First-principles data

DD-r²SCAN predicts that a nearest-neighbor Al_Ga–Li_Ga pair in wurtzite GaN (total magnetization (μB): 3 for q = +1, 2 for q = 0) (remark: the same atoms are lower as another defect; the spin is unsure; from an extrapolated curve; such values missed their lab check) has a relaxation energy (charge +1, from the geometry of charge 0) of 0.61 eV and a Huang Rhys factor (charge +1, from the geometry of charge 0) of 15.